Sc₂Se₃ (Fddd), no spin | r2SCAN+rVV10 | calculated density: 4.55 g/cm3 | cohesive energy Ec: 5.28 eV per atom [experimental value: Sc2Se3 (Fddd): cohesive energy 4.91 eV per atom (heats of formation); Sc2Se3 (Sc2S3 type, orthorhombic, Fddd): density 4.55 g/cm³ (298 K)]
LuRuB₂(2 1 0) (Pnma) | GGA-PBEsol | work function Φ: 4.24 eV
AgRhS₂ (P2₁/m) | r2SCAN+D4 | bulk modulus K: 102 GPa
Ir3Si (I4/mcm) | r2SCAN meta-GGA | magnetic moment per atom: 0.00 Bohr magnetons per atom